Calculated properties

At the r²SCAN level, an O atom (bonded to 1 In and 3 Zn at 1.95 to 2.10 Å) in amorphous In-Ga-Zn oxide (In:Ga:Zn = 1:3:2) (defect-free, quenched sample 1) (remark: such values missed their lab check; a learned potential made the glass) shows a C_Q (e²qQ/h) of ¹⁷O of 3.15 MHz and an electric field gradient asymmetry parameter of 0.52.
According to r²SCAN, an O atom (bonded to 1 In and 2 Ga; to 2 In and 2 Ga without the defect; 1.81 Å from the defect) at interstitial H (charge +1; as a hydroxyl; nearest metals Ga at 2.5 Å, Ga at 2.5 Å, In at 2.7 Å, In at 2.7 Å and In at 3.0 Å) in a-InGaZnO4 (cooling rate 3 K/ps) (remark: such values missed their lab check; a learned potential made the glass) has a C_Q (e²qQ/h) of ¹⁷O of 3.57 MHz and an electric field gradient asymmetry parameter of 0.66.
At the r2SCAN with semicore states level, an O atom (bonded to 2 In and 1 Ga at 1.80 to 2.16 Å) in amorphous In-Ga-Zn oxide (In:Ga:Zn = 2:1:1) (defect-free, quenched sample 5) (remark: such values missed their lab check; a learned potential made the glass) shows a C_Q (e²qQ/h) of ¹⁷O of -3.58 MHz.
According to HSE06 on r2SCAN geometries, an O atom (bonded to 1 In, 1 Ga and 2 Zn; 3.11 Å from the defect) at interstitial H (charge -1; as a hydroxyl; nearest metals Zn at 2.3 Å, Zn at 2.3 Å, Ga at 2.5 Å, Ga at 2.8 Å and In at 3.0 Å) in amorphous indium gallium zinc oxide with an atomic ratio of In:Ga:Zn = 1:1:2 (remark: such values missed their lab check; a learned potential made the glass; metals trap two of the electrons, and in HSE06 such forms are almost never as stable as charge +1) has a C_Q (e²qQ/h) of ¹⁷O of 4.43 MHz.
According to HSE06 on r2SCAN geometries, an O atom (bonded to 3 In and 1 Zn; 3.47 Å from the defect) at interstitial H (charge -1; as a hydroxyl; nearest metals Zn at 2.5 Å, Ga at 2.6 Å, Zn at 2.6 Å, Zn at 2.6 Å and In at 2.7 Å) in amorphous In-Ga-Zn oxide (In:Ga:Zn = 3:1:2) (remark: such values missed their lab check; a learned potential made the glass; it may ionize in a larger cell; metals trap two of the electrons, and in HSE06 such forms are almost never as stable as charge +1; includes a lasting rearrangement of the glass) has a C_Q (e²qQ/h) of ¹⁷O of -3.24 MHz.
At the r2SCAN with semicore states level, an O atom (bonded to 4 In at 2.12 to 2.22 Å) in a-InGaO (In:Ga = 3:1) (no defects, quench #3) (remark: such values missed their lab check; a learned potential made the glass; the sign means little, as η is near 1) shows a C_Q (e²qQ/h) of ¹⁷O of 2.45 MHz.
According to HSE06 on r2SCAN geometries, an O atom (bonded to 1 In, 1 Ga and 2 Zn; 3.66 Å from the defect) at interstitial H (charge -1; as a hydroxyl; nearest metals Ga at 2.5 Å, Zn at 2.7 Å, In at 2.8 Å, Ga at 3.4 Å and Zn at 3.6 Å) in amorphous indium gallium zinc oxide with an atomic ratio of In:Ga:Zn = 1:1:4 (remark: such values missed their lab check; a learned potential made the glass; metals trap two of the electrons, and in HSE06 such forms are almost never as stable as charge +1; includes a lasting rearrangement of the glass) has a C_Q (e²qQ/h) of ¹⁷O of -2.63 MHz.
According to r²SCAN, an O atom (bonded to 4 In at 2.08 to 2.31 Å) (the higher in coupling of 2 such) in amorphous indium gallium zinc oxide with an atomic ratio of In:Ga:Zn = 5:1:3 (no defects, quench #3) (remark: such values missed their lab check; a learned potential made the glass) has a C_Q (e²qQ/h) of ¹⁷O of 3.01 MHz and an electric field gradient asymmetry parameter of 0.10.
At the r²SCAN level, an O atom (bonded to 2 In, 1 Ga and 1 Zn; 3.39 Å from the defect) at interstitial H (charge -1; as H on metal; nearest metals Ga at 1.6 Å, Ga at 2.1 Å, Ga at 3.1 Å, In at 3.2 Å and In at 3.2 Å) in amorphous indium gallium zinc oxide with an atomic ratio of In:Ga:Zn = 3:1:1 (remark: such values missed their lab check; a learned potential made the glass; usually not the lowest form at this charge) shows a C_Q (e²qQ/h) of ¹⁷O of 2.03 MHz and an electric field gradient asymmetry parameter of 0.56.
At the LAK on r2SCAN geometries level, an O atom (bonded to 2 In and 1 Ga; 3.47 Å from the defect) at interstitial H (charge -1; as H on metal; nearest metals Ga at 1.5 Å, In at 1.9 Å, In at 3.1 Å, Ga at 3.2 Å and Ga at 3.2 Å) in a-InGaO (In:Ga = 1:1) (remark: such values missed their lab check; a learned potential made the glass; usually not the lowest form at this charge) shows a C_Q (e²qQ/h) of ¹⁷O of -4.40 MHz.
According to r²SCAN, an O atom (bonded to 3 In and 1 Ga; 2.52 Å from the defect) at interstitial H (charge -1; as H on metal; nearest metals Ga at 1.8 Å, In at 2.0 Å, Zn at 2.4 Å, In at 2.5 Å and Ga at 2.8 Å) in amorphous indium gallium zinc oxide with an atomic ratio of In:Ga:Zn = 3:2:1 (remark: such values missed their lab check; a learned potential made the glass; usually not the lowest form at this charge; includes a lasting rearrangement of the glass) has a C_Q (e²qQ/h) of ¹⁷O of 2.14 MHz and an electric field gradient asymmetry parameter of 0.52.
At the LAK on r2SCAN geometries level, an O atom (bonded to 1 In, 1 Ga and 2 Zn; 2.98 Å from the defect) at interstitial H (charge -1; as H on metal; nearest metals Zn at 1.7 Å, In at 2.0 Å, In at 2.6 Å, Zn at 3.0 Å and Ga at 3.1 Å) in amorphous indium gallium zinc oxide with an atomic ratio of In:Ga:Zn = 5:1:6 (remark: such values missed their lab check; a learned potential made the glass; usually not the lowest form at this charge) shows a C_Q (e²qQ/h) of ¹⁷O of 3.55 MHz.